DFT results

According to PBE-D4, Mn(difluoropyrazine)[Pt(CN)4] at +0.9% strain has a SO2 binding energy of 64.7 kJ/mol, a CO2 binding energy of 35.2 kJ/mol, a diameter of the largest free sphere (Df) of 4.1 Å and a pore volume fraction of 53.6 %.